Calculated properties

We ran DFT (r2SCAN) on the S_O–Hᵢ pair in baddeleyite-type HfO₂ (charge -1, at a 3-fold site of O, C1 symmetry, local vibrational mode: the highest of 3) and found that its deuterium isotopic shift Δν in the harmonic approximation (D substituted for the defect H) is -462.5 1/cm and its H/D wavenumber ratio in the harmonic approximation on deuteration of the defect is 1.402. When the Hᵢ–Oᵢ pair in 4H-SiC (4H polytype, charge +1, Cs symmetry, local vibrational mode: the highest of 7, mainly a stretch of C-H) is calculated with DFT (r2SCAN), the deuterium isotopic shift Δν in the harmonic approximation (D substituted for the defect H) is -814.2 1/cm, the H/D wavenumber ratio in the harmonic approximation on deuteration of the defect is 1.366 and the isotopic shift Δω in the harmonic approximation (¹³C relative to ¹²C at a site 1.09 Å from the H of the defect) is -8.0 1/cm. We ran DFT (r2SCAN) on the Al_Zn–Oᵢ pair in InGaZnO₄ (space group P2/m, no. 10) (Ga and Zn ordered in rows, charge +1, C1 symmetry, local vibrational mode: the 3rd highest of 4) (remark: its lab check passed, but had no case like this; may lie within the host's longitudinal optical band) and found that its change in harmonic vibrational frequency upon ¹⁸O labeling of the ¹⁶O atom of the defect is -5.9 1/cm. We ran DFT (r2SCAN) on the Se_Si–Oᵢ pair in diamond cubic Si (charge 0, Cs symmetry, local vibrational mode: the highest of 2, an asymmetric Si-O-Si stretch) and found that its change in harmonic vibrational frequency upon ¹⁸O labeling of the ¹⁶O atom of the defect is -50.3 1/cm. We ran DFT (r2SCAN) on the B_Ga–Mg_Ga pair in wurtzite GaN (charge -1, C1 symmetry, local vibrational mode: the 7th highest of 8, in a phonon gap) (remark: its lab check passed, but had no case like this) and found that its Δω_harm (¹¹B→¹⁰B at defect B) is 4.5 1/cm. We ran DFT (r2SCAN) on the N_O–V_Al pair in alpha-Al₂O₃ (charge +4, C1 symmetry, local vibrational mode: the 3rd highest of 3, mainly a stretch of O-N) (remark: its lab check passed, but had no case like this) and found that its harmonic ¹⁴N → ¹⁵N isotope shift for the defect N atom is -5.0 1/cm. We ran DFT (r2SCAN) on a B_Si center in quartz (SiO₂) (space group P3₂21, no. 154) (charge -1, C2 symmetry, local vibrational mode: the highest of 2, in a phonon gap) (remark: its lab check passed, but had no case like this; may lie within the host's longitudinal optical band) and found that its Δω_harm (¹¹B→¹⁰B at defect B) is 29.0 1/cm.